{"formula": "wurtzite aluminium nitride", "sg": "P63mc, no. 186", "case": "Ca at the Al position next to Zn at the Al position (Ca_Al–Zn_Al), charge 0, spin 1, about C1 symmetry, nucleus: Al with 4 N at 1.86 to 1.90 Å, 1.9 Å from the atom with the most spin, the lower in isotropic coupling's size of 2 such", "xc": "DFT-HSE06", "remark": "the isotropic part lacks core polarization", "isotropic ²⁷Al hyperfine coupling a [MHz]": -13.4, "axial ²⁷Al hyperfine coupling b (A∥ = a + 2b) [MHz]": 0.48}
{"formula": "α-aluminum(III) oxide", "case": "Ta at the Al position (Ta_Al), charge -1, spin 3/2, about C3 symmetry, nucleus: Al with 6 O at 1.81 to 1.98 Å, 3.55 Å from the atom with the most spin, mean of 3 alike", "xc": "PBEsol on HSE06 geometries", "remark": "the isotropic part lacks core polarization", "isotropic ²⁷Al hyperfine coupling a [MHz]": 10.9, "axial ²⁷Al hyperfine coupling b (A∥ = a + 2b) [MHz]": 0.57}